Simulation summary

| Compound | Symmetry | Case | Functional | Remark | Result |
|---|---|---|---|---|---|
| Si-centred dangling bond with mixed Si₂Ge back-bonding near SiO2 on Si-strained Si0.75Ge0.25(110) | - | 0.8 Å into the Si0.75Ge0.25 from interface 2, total charge 0, reaction: Si• + H2 → Si-H + H | r²SCAN + transition-state theory with a kT/h prefactor | one path at one site in one model; the released atom ends up bonded, not free; the same calculation in HSE06 missed its lab check | lg(kf/s⁻¹), ZPE-corrected, at 125 °C 2.0; lg(kf/s⁻¹), ZPE-corrected, at 400 °C 6.7; log10(k_reverse [s⁻¹]) at 125 °C, incl. ZPE 10.8; log10(k_reverse [s⁻¹]) at 400 °C, incl. ZPE 11.9 |
| Be-substituted m-phase HfO2 (P21/c) with a Be cation fraction of 3.12% and a compensating O-vacancy fraction of 1.56% | - | epitaxially strained to the (001) plane of the polar phase at -2% biaxial strain, in its own lowest-energy orientation, single Hf31BeO63 SQS | r²SCAN+rVV10 | not checked against measurements | direction-averaged clamped-strain static permittivity 16.4; static κ normal to the film at fixed strain, long axis out-of-plane, 2-fold axis in-plane 14.3; mean optical dielectric constant 4.54; lowest principal low-frequency permittivity at constant strain, electronic plus ionic 14.0; median principal value of the static relative permittivity tensor, constant strain 17.4; largest principal static relative permittivity ε^S 17.8 |
| gold | Fm-3m | isolated [111] nanowire with a diameter of 1.47 nm, made, 69 atoms per unit cell | RPBE on rescaled r²SCAN geometries | not checked against measurements | E − E_bulk per atom at 0 K 0.206 eV atom⁻¹; excess energy normalized by the nominal surface area at 0 K 0.67 J/m² |
| bare monoclinic HfO2(-111) | - | ordered monolayer of the thiol C2H6S (R-SH → RS* + H*, R = ethyl, H* on a surface anion), 4.58 molecules per nm², 2 per cell | rev-vdW-DF2 | protons moved, so the layer isn't quite the equation's product | average number of molecule–surface bonds 1 per molecule; average S–Hf bond length (molecule–surface) 2.69 Å |